Simulation summary

Zn4SeS3 (#215), Si(S) defect, an ordered alloy; DD-RSH-CAM; nearest-neighbour Si–S distance, charge state +4 2.26 Å; Δr(Si) from the lattice site, q = +4 2.01 Å; nearest-neighbour Si–S distance, charge state +2 2.24 Å; Δr(Si) from the lattice site, q = +2 1.34 Å; nearest-neighbour Si–Zn distance, charge state +1 2.49 Å; Δr(Si) from the lattice site, q = +1 0.13 Å